Simulation summary

## copper zinc silicon selenide (space group I-4), at 300 K
r²SCAN results
median mean free path (MFP) of heat-conducting phonons: 140 nm
median group speed of heat-conducting phonon modes: 2.4 km/s
median τ of heat-carrying phonons: 45 ps

## Fe5B3 (space group I4/mcm)
r²SCAN results
one-dimensional r.m.s. amplitude of vibration of iron atoms at 298 K: 0.057 angstrom
one-dimensional r.m.s. amplitude of vibration of boron atoms at 298 K: 0.068 angstrom